Computed values

DFT-r2SCAN run on InAl3N2Sb2 (space group Cm) finished: formation energy = -0.38 eV per atom
DFT-HSE06 run on Hf₃Pd₃Cu₂AuIn₃ (space group Imm2, No. 44) finished: formation energy = -0.59 eV per atom
DFT-PBEsol run on Sr₂La₂O₂Te₃ (space group C2/m, No. 12) finished: formation energy = -2.25 eV per atom
DFT-HSE06 run on SrCu₂Te₂ (space group P3̄m1, No. 164) finished: formation energy = -0.87 eV per atom
DFT-r2SCAN run on ordered Mg₀.₅Zn₀.₅Te (space group P3m1, No. 156) finished: formation energy = -0.79 eV per atom
PET-MAD-S 1.6 (machine-learned potential) run on Cs₂CuCl (space group Cmcm, No. 63) finished: formation energy = -0.92 eV per atom
DFT-PBEsol run on Sc₂AlN₃ (space group P2₁/m, No. 11) finished: formation energy = -1.78 eV per atom
vdW-DF-cx run on HfNbMo3 (space group R3m) finished: formation energy = -0.10 eV per atom
DFT-PBEsol run on GaIn₃N₃As (space group P3m1, No. 156) finished: formation energy = 0.05 eV per atom
PET-OMAD-S (machine-learned potential) run on LiYSe2 (space group R-3m) finished: formation energy = -1.73 eV per atom
DFT-HSE06 run on Mg₃PdZn₂ (space group P4/mmm, No. 123) (remark: doubtful: it includes the strain energy of another functional's geometry) finished: formation energy = -0.36 eV per atom
DFT-PBEsol run on Cs2PbClI4Br (space group I4mm) finished: formation energy = -1.13 eV per atom